| Formula | Symmetry | Case | Method | VBM depth below vacuum [eV] |
|---|---|---|---|---|
| hexagonal CaAl2O4 | - | (11-20) slab, O termination above 2 Al, from the bulk band edges | DFT (r2SCAN) | 7.68 |
| 9R-BaMnO3 | R-3m | (01-12) surface, ending in half a plane of O over Ba, from the bulk band edges | r²SCAN+U | 4.99 |
| AuRhS2 | R-3m | (11-20) slab, AuRhS2 termination above AuRhS2, from the bulk band edges | hybrid DFT (HSE06) | 6.21 |
| LiMnPO4 | Cmcm | (010) slab, half a plane of O termination above Li, from the bulk band edges | r²SCAN+U | 7.13 |
| MgZnSe2 | P-4m2 | (001) slab, half a plane of Zn termination above Se, from the bulk band edges | hybrid DFT (HSE06) | 6.45 |
| LaMg2ZnP3 | P63/mmc | (10-12) surface, ending in half a plane of P over Mg, from the bulk band edges | DFT (r2SCAN) | 4.72 |
| Ag2TeO3 | P2_1/c | (011) slab, O termination above Te, from the bulk band edges | hybrid DFT (HSE06) | 5.79 |
| pyroxene SrCoGe2O6 | - | (010) slab, 2 O termination above Sr, from the bulk band edges | hybrid DFT (HSE06) | 6.80 |
| spinel MgSc2Se4 | Fd-3m | (100) surface, ending in half a plane of Mg over 2 Se, from the bulk band edges | hybrid DFT (HSE06) | 6.12 |
| PtSnS | Pca2_1 | (010) slab, S termination above Pt, from the bulk band edges | hybrid DFT (HSE06) | 6.05 |
| AgNb3O8 | Ibam | (011) surface, ending in O over O and 2 O, from the bulk band edges | hybrid DFT (HSE06) | 7.98 |
| PbZrO3 | Amm2 | (100) surface, ending in PbO over ZrO2, from the bulk band edges | DFT (r2SCAN) | 5.59 |